We ran LAK on r2SCAN geometries on an O atom (bonded to 2 In, 1 Ga and 1 Zn; 3.12 Å from the defect) at interstitial H (charge -1; as H on metal; nearest metals In at 1.7 Å, Ga at 2.4 Å, In at 2.6 Å, In at 3.1 Å and In at 3.2 Å) in amorphous InGaZnO4 (remark: such values missed their lab check; a learned potential made the glass; usually not the lowest form at this charge; the sign means little, as η is near 1) and found that its quadrupole coupling C_Q of ¹⁷O is -2.47 MHz.